DFT results

A15 Nb3Al in Pm-3n, Au substituting for Nb, 1 in 24 by BLYP (remark: doubtful: it includes the strain energy of another functional's geometry) -> substitution energy -0.41 eV